Calculated properties

1. VCrRbO3F3 (space group Cc): r²SCAN+U shear modulus 37 GPa, Young's modulus 95 GPa